We ran HSE06 on AlAg₂La₂ [Immm] (with the lattice vectors of Ca₂Ag₂Al) and found that its density of states within about 0.2 eV of the Fermi level is 0.817 states/eV per atom.
We ran PBEsol on α-V₂Zn₂O₇ [C2/c] (sheared by +2.25% between the [010] and [100] axes) and found that its energy relative to the unstrained cell is 0.496 meV/atom and its shear stress is 0.532 GPa.